DFT results

## AlTiIrNb in F-43m
HISS results
remark: not the ground state
minimum optical phonon frequency ω_min at the Γ point (imaginary modes negative): 177.2 cm⁻¹

## Al4GaPdSc in P4/mmm
DFT-PBEsol results
electronic DOS in a window of about ±0.2 eV centered on the Fermi energy: 0.305 states/eV per atom
shear modulus (VRH average): 58.91 GPa
Hill-averaged Young's modulus: 147.9 GPa
elastic constant C11: 205.7 GPa
elastic constant C12: 30.33 GPa
elastic constant C13: 60.67 GPa

## Fe9AlZn2 in P-3m1
MACE-MPA-0 (machine-learned potential) results
formation energy from the elements: -0.03 eV per atom

## ScTi2B6 in P6/mmm, on the lattice of ScV2B6
DFT-r2SCAN results
ab-plane electron-phonon resistivity at 300 K: 4.684 uOhm cm
ρph(300 K) along c: 5.980 uOhm cm
λ: 0.188
electron mean free path (EMFP) at 300 K: 27.01 nm

## ZnMgC4N4S4 in I-4
DFT-PBEsol results
minimum optical phonon frequency ω_min at the Γ point (imaginary modes negative): 54.59 cm⁻¹
mean electronic dielectric constant ε∞: 2.852
long-wavelength refractive index n∞ averaged over polarisation directions: 1.689
ne − no: -0.072

## GaIn2Ag3O6 in C2/m
DFT-r2SCAN results
formation energy from the elements: -1.29 eV per atom

## HfGeO4 in I41/amd
r²SCANh results
calculated band gap: 5.92 eV

## BaO4IBr in Aea2
vdW-DF-C09 results
remark: doubtful: it relaxed to a cell whose proportions differ from the given one's by over 8%
ω_max(Γ) of the simulation cell: 666.2 cm⁻¹
alloy formation enthalpy from the Ccce parent compounds BaO4Br2 and BaO4I2: 0.404 meV/atom

## Mg2Si in Fm-3m, +1.2% [001] uniaxial strain
DFT-HSE06 results
volumetric mass density: 1.985 g/cm³
mean nearest-neighbour distance: 2.752 Å
minimum first-shell coordination distance d_min of Mg: 2.752 Å
maximum first-shell Mg–neighbour separation r_max: 2.752 Å
mean transverse strain ε_trans: -0.184 %
experiment: unstrained Mg2Si (cubic, Fm-3m): density 1.94 g/cm³ (298 K)

## Be3HgS2Te2 in R3m
DFT-r2SCAN results
mean atomic volume: 21.9 A^3/atom

## Ca2SrP2 in P-3m1
DFT-r2SCAN results
harmonic mean of the directional hole effective masses: 0.787 m_0

## PdIr in P4/mmm
HISS results
electronic DOS in a window of about ±0.2 eV centered on the Fermi energy: 0.704 states/eV per atom
average electron speed at the Fermi level: 5.681 10⁵ m/s

## Cs3RbBr8 in Cm
DFT-PBEsol results
remark: doubtful
electron effective mass: 0.76 m_0

## Mn2SrAs2 in P-3m1
PBEsol+SOC results
remark: not the ground state
net magnetization: 0.93 Bohr magnetons per atom

## Zn2RhSc2La in I4mm
PBEsol+DMFT results
largest lasting magnetic moment of any d shell in the paramagnetic regime: 0.051 μB
maximum short-time (τ = 0) d-shell moment: 1.185 μB
quasiparticle mass renormalisation: 1.015

## L12 Mn3Ge in Pm-3m
HISS results
net magnetization: 3.39 Bohr magnetons per atom
experiment: Mn3Ge (D0_22, I4/mmm): saturation moment per atom 0.23 μB (298 K, composition Mn3.4Ge)